InGa5TeSe3S2 [No. 8] by r²SCAN+D3(BJ) => effective mass of electrons 0.17 m_0
(100)-oriented SrAuGa2Sn surface [No. 44], thickness t = 8.7 Å by DFT-PBEsol (remark: doubtful) => near-Fermi-level density of states (DOS, window half-width ≈ 0.2 eV) 0.536 states/eV per atom
(100)-oriented Sr2ZnPAs surface [No. 11], thickness t = 21.1 Å by SOGGA => calculated smallest valence-to-conduction band gap at the same k-point 0.395 eV
GdSc3Cu16Ga4 [No. 215] by PET-OMat-S (machine-learned potential) => E_form -0.25 eV atom⁻¹
Hf3Ti4C7 [No. 166], Ta_Hf defect (site 2 of 2), dopant: Ta, 16.7% by BEEF-vdW => near-Fermi-level density of states (DOS, window half-width ≈ 0.4 eV) 0.185 states/eV per atom
MnBi2GeS6 [No. 146], Cd_Bi defect (site 1 of 2), on 1 of 6 sublattice sites by DFT-PBEsol (remark: not the ground state; doubtful: the moment doesn't fit the electron count, so bands are partly filled on this k-mesh) => net μ_spin per cell 8.875 Bohr magnetons, maximum spin magnetic moment on a single atom 2.721 Bohr magnetons
TiV2Ir [No. 40] by DFT-HSE06 (remark: doubtful: it includes the strain energy of another functional's geometry) => E_form -0.62 eV atom⁻¹
Ni3Bi2Se2 [No. 199], V_Se[0] defect, calculated in a cell of 28 atoms by rMS-RPBEl => near-Fermi-level density of states (DOS, window half-width ≈ 0.4 eV) 0.400 states/eV per atom
In8Te3Se3S2, 2D form by PET-MAD-S 1.6 (machine-learned potential) => E_form -0.59 eV atom⁻¹
PbSnSe2 [No. 160], 2D form, 1-layer by HISS => calculated smallest valence-to-conduction band gap at the same k-point 1.636 eV
La2WO6 [P21/c], neutral O vacancy (site 1 of 3), 36-atom cell by DFT-PBEsol => net μ_spin per cell 2 Bohr magnetons, maximum spin magnetic moment on a single atom 0.434 Bohr magnetons
Hf6C5O [No. 12] by DFT-PBEsol (remark: doubtful) => near-Fermi-level density of states (DOS, window half-width ≈ 0.4 eV) 0.208 states/eV per atom
(101)-oriented Ti6CSb2 surface [No. 225], thickness t = 9.6 Å by DFT-HSE06 => near-Fermi-level density of states (DOS, window half-width ≈ 0.2 eV) 0.720 states/eV per atom
VPt5Ni6 [No. 71], Vac_Ni[0] defect (next to 4 Ni, 6 Pt and 2 V), calculated in a cell of 36 atoms by DFT-r2SCAN => average outward relaxation of the first-neighbor shell around the defect -0.034 Å, maximum displacement of a host atom from its unrelaxed position 0.096 Å
ScPt5As [No. 123] by HSEsol => calculated band gap 0.00 eV
Ta5V5Ge6 [Amm2], Sn substituting for Ge (site 2 of 4), 1 in 12 by DFT (LDA) => near-Fermi-level density of states (DOS, window half-width ≈ 0.4 eV) 0.714 states/eV per atom
L10 CoNi [P4/mmm], (110) surface, 3.4 Å film by EAM (force field) => surface energy γ 3.03 J m-2
MgYCu [No. 189] by DFT-PBEsol => near-Fermi-level density of states (DOS, window half-width ≈ 0.4 eV) 0.847 states/eV per atom
Sc3InGa2N6 [No. 38], V_Sc[0] defect (site 1 of 3), pure-element reservoirs, 24-atom supercell by MACE-MPA-0 (machine-learned potential) => defect formation enthalpy ΔH_f 7.10 eV
Mg4CdZnO6 [No. 12] by DFT-HSE06 => calculated largest gap near E_F 4.172 eV, calculated gap between the highest occupied and lowest unoccupied levels 4.172 eV
(110)-oriented Zr5TaZn4 surface [No. 123], thickness t = 4.7 Å by BEEF-vdW (remark: doubtful) => near-Fermi-level density of states (DOS, window half-width ≈ 0.2 eV) 1.301 states/eV per atom
Hf3Nb3TiC7 [No. 8], V_Hf[0] defect (site 3 of 3), calculated in a cell of 42 atoms by MS0 => near-Fermi-level density of states (DOS, window half-width ≈ 0.4 eV) 0.254 states/eV per atom
FeCoAs4 [No. 10], Si_As defect (next to 1 As, 2 Co and 1 Fe), on 1 of 16 sublattice sites by PBEsol+DMFT => max. long-lived d moment (PM state) 0.321 Bohr magnetons, largest unscreened (instantaneous) d-shell local moment 1.637 Bohr magnetons
Al3InBr12 [No. 5] by r²SCAN+D3(BJ) (remark: doubtful) => effective mass of electrons 1.06 m_0
Mo2ReS4Se2 [No. 8], 2D form, 2-layer slab by rev-vdW-DF2 => work function 4.35 eV
(10-11)-oriented Ta7Ir6 surface [No. 166], thickness t = 8.9 Å by HSE03 => calculated band gap 0.00 eV
(100)-oriented Ti4NbN4 surface [No. 87], thickness t = 6.7 Å by PET-OMat-S (machine-learned potential) => surface energy γ 2.20 J m-2
RuPdGa2 [No. 123] by r²SCAN+SOC => volume per atom 13.9 A^3/atom
CaScSe2 [R-3m] by DFT-r2SCAN => calculated band gap 0.00 eV
InGa3Al3N7 [No. 8] by PET-OMAD-S (machine-learned potential) => E_form -0.87 eV atom⁻¹
YAgSnTe3 [No. 11], Y_Ag[0] defect, pure-element reservoirs, 24-atom supercell by DFT-PBEsol => defect formation enthalpy ΔH_f -0.99 eV
(10-10)-oriented Zr2N surface [No. 164], thickness t = 5.6 Å by DFT-HSE06 => calculated band gap 0.00 eV